Simulation summary

Shear displacement of 1/2[110] across the (001) slip plane in Pt (No. 225) was studied in DFT (r2SCAN), where its magnitude of the slip vector equals 2.787 Å.
Shear displacement of 1/2[1-10] across the (110) slip plane in MgO (No. 225) was studied in DFT (r2SCAN), where its magnitude of the slip vector equals 2.973 Å.
Shear displacement of 1/6[11-2] across the (111) slip plane in InAs (No. 216) (slip between the narrowly spaced planes (glide set), 3% out-of-plane tension, p–V-type work against that constant normal stress counted) was studied in DFT (r2SCAN), where its magnitude of the slip vector equals 2.494 Å.
Within DFT (r2SCAN), slip by 1/2[1-10] on (111) in GaAs (F-43m) (in the shuffle set, under 2% tensile biaxial strain in the plane) is found to have a magnitude of the slip vector of 4.088 Å.
Slip by 1/2[110] on (001) in BP (F-43m) (between atomic planes 1.13 Å apart) was studied in DFT (r2SCAN), where its magnitude of the slip vector equals 3.208 Å.
Slip by 1/3[-12-10] on (10-10) in Si (P63/mmc) (between atomic planes 1.11 Å apart, between its closer planes) was studied in DFT (r2SCAN), where its magnitude of the slip vector equals 3.832 Å.
Shear displacement of 1/2[1-10] across the (111) slip plane in BeSe (No. 216) (cut through the narrowly spaced double layer, i.e. the glide set) was studied in DFT (r2SCAN), where its magnitude of the slip vector equals 3.651 Å.
Within DFT (r2SCAN), slip along [010] on the (101) plane of IrSi (No. 62) (interplanar spacing at the slip plane 1.69 Å, lattice parameters b < a < c) is found to have a magnitude of the slip vector of 3.259 Å.